First-principles data

With optB88-vdW, we obtain for Mo3NbS5Se3 [P3m1] a volume per atom of 19.9 Å³ per atom. Calculations on TaCuAl [No. 38] (6 GPa) with r²SCAN yield a volume per atom of 13.9 Å³ per atom.